Formula	Symmetry	Case	Functional	Remark	Result
TaIr2Cu	P4/mmm	Mo at the Ta position, 1 in 8	DFT-r2SCAN	-	lattice constant a 3.987 Å; lattice constant c 3.600 Å; mean distance from the doped site to its 12 nearest neighbours 2.714 Å; change in volume per atom -0.309 %
Rh4Pt(100) slab	I4/m	9.0 Å film	PET-OMat-S (machine-learned potential)	-	surface energy 2.34 J/m2
Rb3RhH6	Fm-3m	Ba substituting for Rb (6-fold site), 1 in 12	PET-OMat-S (machine-learned potential)	-	substitution energy 0.52 eV
HfFe4Ge6	I-42m	(100) surface, 9.1 Å film	PET-OMat-S (machine-learned potential)	-	surface energy 1.60 J/m2
Nb7ReRh8	Fmmm	close pair	MS0	doubtful: it includes the strain energy of another functional's geometry	interaction energy of the pair (negative for attraction) 0.450 eV
Sc3Cu4Sn2	P31m	neutral Sc vacancy, 27-atom cell	DFT-r2SCAN	-	density of states within about 0.4 eV of the Fermi level 0.571 states/eV per atom
alpha-lithium magnesium nitride(110) slab	F-43m	3.5 Å film	DFT-HSE06	-	ionization energy 3.85 eV
Ba2CrNbO6	Fm-3m	-	PBEsol+SOC	not the ground state	net moment 0.30 μB/atom
SrScP(100) slab	P4/nmm	16.6 Å film	DFT-HSE06	-	work function 3.12 eV
La4RuCu3	Pmm2	-	DFT-r2SCAN	-	density of states within about 0.4 eV of the Fermi level 0.799 states/eV per atom; shear modulus (Hill average) 14.28 GPa; Young's modulus (Hill average) 39.39 GPa; Poisson's ratio (Hill average) 0.379; longitudinal speed of sound in a polycrystal 3.208 km/s; transverse speed of sound in a polycrystal 1.416 km/s
Ti2Mo2Se7Te	Pm	-	r2SCAN-L	-	calculated band gap 0.00 eV
Na2HgF4	C2/m	-	DFT-HSE06	-	shortest distance between two atoms 2.148 Å
SrMnBi2	C2	-	HISS	doubtful	calculated gap between filled and empty levels 0.166 eV
ordered W0.25Mo0.75	P2/m	Ta at the W position, 1 in 8	DFT-r2SCAN	-	lattice constant a 2.739 Å; lattice constant b 4.464 Å; lattice constant c 5.235 Å; mean distance from the doped site to its 8 nearest neighbours 2.755 Å; change in volume per atom 0.349 %
LiTl2SbCl6	C2/m	Ge at the Sb position, 1 in 4	DFT-PBEsol	-	net spin moment of the cell 1 μB; largest spin moment on one atom 0.263 μB
Mg2LaAs2	P-3m1	-	PET-MAD-S 1.6 (machine-learned potential)	-	lowest optical phonon at the zone centre (negative if imaginary) 107.7 cm⁻¹
Sr2HfS4	Pbam	Te at the S position (next to 2 Hf), 1 in 16	SevenNet-0 (machine-learned potential)	-	substitution energy 1.02 eV
Zr2V3Cr	R-3m	Ta substituting for V, 1 in 12	r2SCAN+SOC	-	density of states within about 0.4 eV of the Fermi level 1.326 states/eV per atom
GdPd2Si	Pnma	(100) surface, 3.7 Å film	HISS	-	net moment 1.83 μB/atom
Ag2SnSe3(010) slab	Imm2	12.6 Å film	DFT-PBEsol	-	ionization energy 4.93 eV
ZrSnS4	-	neutral S-on-Sn antisite in a sheet, 36-atom cell	r2SCAN+D3(BJ)-ATM	doubtful	electron affinity 5.41 eV
TaRe3S4Te4	R3m	P substituting for Te (next to 3 Re), 1 in 16	DFT-HSE06	-	density of states within about 0.4 eV of the Fermi level 0.264 states/eV per atom
YPo	Fm-3m	-	TM	doubtful: it includes the strain energy of another functional's geometry	energy of formation -1.01 eV/atom
Ta2Ru3Co3	P4mm	Ni at the Co position (next to 4 Co, 4 Ru and 4 Ta), 1 in 12	r2SCAN+rVV10	-	density of states within about 0.4 eV of the Fermi level 0.984 states/eV per atom
MgLaZnIn2	I-4m2	-	BLYP	-	density of states within about 0.2 eV of the Fermi level 0.317 states/eV per atom
CrCdO6I(11-20) slab	P312	10.2 Å film	DFT-HSE06	not the ground state	electron affinity 4.61 eV
Sr4PbSe5	I4/m	-	PBEsol+D3	-	calculated band gap 2.22 eV
Sr4Ca3(101) slab	I4/mmm	9.1 Å film	optB88-vdW	-	work function 2.51 eV
Na4H8InBO8Cl2	P-4m2	-	mBEEF	-	mean electron mass 0.58 m_e
Ni5GeS2	I4/mmm	-	r2SCAN+rVV10	-	lattice constant a 3.534 Å; lattice constant c 17.06 Å; density 6.704 g/cm³; mean distance to the nearest neighbour 2.265 Å; mean spacing of the layers 8.530 Å
CsNaTiO3	Cmcm	S at the O position (6-fold site), 1 in 18	r2SCAN+D3(BJ)-ATM	doubtful: it relaxed to a cell whose proportions differ from the given one's by over 8%	substitution energy 2.94 eV
MgHf2O5(010) slab	Cmcm	10.3 Å film	DFT-r2SCAN	-	ionization energy 7.40 eV